AlGa2B3N6 [Cm], (010) surface, 12.9 Å film by SCAN (remark: doubtful: it includes the strain energy of another functional's geometry) => surface energy 0.33 J/m^2